Calculated properties

[r2SCAN+rVV10 with HSE06 band edges] palmierite-type Sr3V2O8 (0001) deposited on orthorhombic RbO (011): valence offset (film less substrate) = -2.30 eV, conduction offset (film less substrate) = -0.568 eV
[r2SCAN+rVV10 with HSE06 band edges] fluorite CaF2 (111) deposited on monoclinic ZnV2O6 (001): valence offset (film less substrate) = -2.73 eV, conduction offset (film less substrate) = 3.18 eV
[r2SCAN+rVV10 with HSE06 band edges] Pna21 MgGeN2(100) on Pna21 ZnGeN2(100), fit 2: valence offset (film less substrate) = -0.372 eV, conduction offset (film less substrate) = 0.530 eV
[r2SCAN+rVV10 with HSE06 band edges] cubic Y3Al5O12 (110) deposited on cubic CdS (110): valence offset (film less substrate) = -1.62 eV, conduction offset (film less substrate) = 2.52 eV